Calculated properties

r²SCAN gives the coincidence interface of Mo(001) with TiN(001) (8:9 supercell match, relative rotation 45°, with the strain (-0.7% and -0.7%) applied to TiN) (remark: an idealized interface; a lower structure may exist) a lowest formation energy of an interfacial Mo vacancy (against bulk Mo) of 0.46 eV and a lowest formation energy of an interfacial Mo interstitial (against bulk Mo) of 2.17 eV.